Calculated properties

Crystal & Symmetry & System & Method & Remark & Result \\
\hline
gas-phase reaction HCl + Si(NH2)(OSiH3)3 → NH3 + SiCl(OSiH3)3 & - & second reactant: a molecular model of an amino group on oxide; surface modeled: silicon oxynitride & transition-state theory with Eckart tunneling on PBE0-D3(BJ)//ωB97X-D3(BJ) & not checked against measurements; overstated, as the saddle lies below the reactants & log₁₀ of the second-order rate constant (cm³ molecule⁻¹ s⁻¹) in the infinite-pressure limit at 100 °C -15.2; log₁₀ of the second-order rate constant (cm³ molecule⁻¹ s⁻¹) in the infinite-pressure limit at 200 °C -15.1; log₁₀ of the second-order rate constant (cm³ molecule⁻¹ s⁻¹) in the infinite-pressure limit at 300 °C -15.0; log₁₀ of the second-order rate constant (cm³ molecule⁻¹ s⁻¹) in the infinite-pressure limit at 400 °C -14.9 \\
gamma′-Cu3Al & - & - & optB88-vdW//rev-vdW-DF2 & not checked against measurements & Gibbs energy of formation, harmonic approximation, 200 °C -0.181 eV per atom; Gibbs energy of formation, harmonic approximation, 300 °C -0.180 eV per atom; Gibbs energy of formation, harmonic approximation, 400 °C -0.180 eV per atom \\
the gas-phase reaction cyclo[C(CH3)CH2CH2CH2CH2CH] → cyclo[C(CH3)CH2CH2CH2CHCH] + H & - & - & a collision-limit estimate on r2SCAN-D4//PBE0-D3(BJ) with Lindemann falloff & not checked against measurements & lg(k_upper / s⁻¹) at 300 °C, 100 Pa of N2 -12.0 \\
native oxide of tungsten, modeled as amorphous WO3 with 4.1 OH per nm² & - & bis(cyclopentadienyl)dimethylhafnium adsorbed, 1.46 nm² periodic slab model & transition-state theory on rev-vdW-DF2//r2SCAN+rVV10 & not checked against measurements; one patch of a glass that a learned potential made & Arrhenius E_a for molecular desorption at 250 °C 0.71 eV; log10 of the molecular desorption rate constant in s⁻¹ at 150 °C 9.3; log10 of the molecular desorption rate constant in s⁻¹ at 250 °C 10.9; log10 of the molecular desorption rate constant in s⁻¹ at 350 °C 12.0; log10 of the molecular desorption rate constant in s⁻¹ at 450 °C 12.8 \\
adatom of O on free-standing monolayer WS2 (2H) under 2% biaxial compression & - & - & r2SCAN+rVV10 & - & thermodynamically stable charge state with the Fermi level at mid-gap 0.00 e \\
HfZrO4 & Pc, monoclinic & W at the Hf position, M_tot = 2 μ_B at q = -2, M_tot = 1 μ_B at q = -3 & r2SCAN & one charge is never the lowest (negative U); from an extrapolated curve; such barriers missed their lab check, and real ones can be far lower & Marcus-theory energy barrier to electron capture, initial charge -2 0.14 eV \\
tetragonal P42/nmc ZrO2 with Al substituting 12.5% of the cation sites and F substituting 6.25% of the anion sites & - & relaxed lattice parameters and positions (zero stress), one Zr28Al4O60F4 SQS, no configurational averaging & PBEsol & the same calculation in r2SCAN+rVV10 missed its lab check; the tetragonal cell is distorted, and is tetragonal only on average & direction-averaged clamped-strain static permittivity 39.2; lowest eigenvalue of the clamped static dielectric tensor 19.7; intermediate principal static dielectric constant at constant strain 43.9; highest principal static relative permittivity at constant strain 54.0 \\
fluorinated monoclinic HfO2(-111), with 18.3 F per nm² & - & reaction Hf(HCOO)* + 3 F* → Hf vacancy + HfF3(HCOO)(g) at a top Hf atom (originally bonded to already come out onto the surface, 6.3 Å from its site, and has 6 F), in a rebuilt form of the surface, 1.31 nm² cell & HSE06-D3(BJ)//r2SCAN+rVV10 & not checked against measurements; the surface has many rebuilt forms, and lower ones may exist; the surface is metastable, as it has a lower form & E_des of the etch product 2.90 eV \\